DFT results

When BaBiVO6 (space group P3) is calculated with r²SCAN+U, the formation energy is -2.06 eV/atom.